Calculated properties

| formula | space group | system | theory | computed energy gap between occupied and unoccupied states [eV] | net spin magnetisation per cell [μB] | max. atomic spin moment ms [μB] |
|---|---|---|---|---|---|---|
| monoclinic MgLiCsS2 | C2/m | S-site P (5-fold site), 1 out of 12 | M11 | 6.389 | 1 | 0.351 |